First-principles data

Q: What does DFT (r2SCAN) give for Rh3Pt7 in C2/m?
A: The single-crystal elastic constant C11 is 371 GPa, the single-crystal elastic constant C12 is 201 GPa, the single-crystal elastic constant C13 is 148 GPa, the single-crystal elastic constant C22 is 338 GPa, the single-crystal elastic constant C23 is 202 GPa and the single-crystal elastic constant C33 is 376 GPa.

Task: estimate the DFT (r2SCAN) result for BaNpO4(OH)·H2O in P-1.
Answer: single-crystal elastic constant C45 1.3 GPa, single-crystal elastic constant C46 5.1 GPa and single-crystal elastic constant C56 0.0 GPa

Q: What does DFT (r2SCAN) give for Au6Zn5Al in C2/m?
A: The single-crystal elastic constant C46 is 0.2 GPa.

Q: What does DFT (r2SCAN) give for RbOH in Cmc21?
A: The single-crystal elastic constant C44 is 15.6 GPa, the single-crystal elastic constant C55 is 21.2 GPa and the single-crystal elastic constant C66 is 6.4 GPa.

Task: estimate the DFT (r2SCAN) result for MAX-phase Ti3AuC2.
Answer: single-crystal elastic constant C11 357 GPa, single-crystal elastic constant C12 116 GPa, single-crystal elastic constant C13 102 GPa, single-crystal elastic constant C33 352 GPa and single-crystal elastic constant C44 61.7 GPa

Task: estimate the r2SCAN+rVV10 result for Ba2YScTe5 in Cmc21.
Answer: single-crystal elastic constant C11 59.9 GPa, single-crystal elastic constant C12 22.6 GPa, single-crystal elastic constant C13 27.9 GPa, single-crystal elastic constant C22 82.2 GPa, single-crystal elastic constant C23 21.9 GPa and single-crystal elastic constant C33 45.5 GPa

Task: estimate the r2SCAN+rVV10 result for C7H8N4S in P21.
Answer: single-crystal elastic constant C44 8.5 GPa, single-crystal elastic constant C55 7.5 GPa, single-crystal elastic constant C66 11.8 GPa, single-crystal elastic constant C15 0.8 GPa, single-crystal elastic constant C25 -0.9 GPa and single-crystal elastic constant C35 4.6 GPa

Task: estimate the DFT (r2SCAN) result for Sc6MgIn5 in Immm.
Answer: single-crystal elastic constant C11 141 GPa, single-crystal elastic constant C12 66.2 GPa, single-crystal elastic constant C13 5.3 GPa, single-crystal elastic constant C22 79.8 GPa, single-crystal elastic constant C23 63.5 GPa and single-crystal elastic constant C33 138 GPa

Task: estimate the DFT (r2SCAN) result for YbTaO4 in P2/c.
Answer: single-crystal elastic constant C11 338 GPa, single-crystal elastic constant C12 90.0 GPa, single-crystal elastic constant C13 124 GPa, single-crystal elastic constant C22 184 GPa, single-crystal elastic constant C23 94.4 GPa and single-crystal elastic constant C33 335 GPa

Q: What does r2SCAN+U give for Ni2Mn3Fe(PO4)6 in P1?
A: The single-crystal elastic constant C45 is -2.8 GPa, the single-crystal elastic constant C46 is -0.1 GPa and the single-crystal elastic constant C56 is 24.6 GPa.

Task: estimate the DFT (r2SCAN) result for Ni2ZrSb in P63/mmc.
Answer: single-crystal elastic constant C11 266 GPa, single-crystal elastic constant C12 144 GPa, single-crystal elastic constant C13 105 GPa, single-crystal elastic constant C33 211 GPa and single-crystal elastic constant C44 75.9 GPa

Q: What does r2SCAN+U give for Sr4FeMoO8 in C2/m?
A: The single-crystal elastic constant C44 is 66.3 GPa, the single-crystal elastic constant C55 is 86.4 GPa, the single-crystal elastic constant C66 is 66.5 GPa, the single-crystal elastic constant C15 is 3.1 GPa, the single-crystal elastic constant C25 is -3.0 GPa and the single-crystal elastic constant C35 is 3.8 GPa.